HfO2 [Pca21], vacancy of Hf, net spin 1 μB at charge -1 and 0 μB at charge -2
functional: r²SCAN
configuration-coordinate difference ΔQ between the q = -1 and q = -2 equilibrium geometries: 2.87 amu^½ Å
max. atomic displacement, -1/-2: 0.23 angstrom